Simulation summary

compound, space group, method, net spin moment [μ_B/atom]
LuIrBr (lutetium iridium bromide), P-3m1, r²SCAN+rVV10, 0.00
Cu2HgSiTe2Se2, P1, r2SCAN, 0.00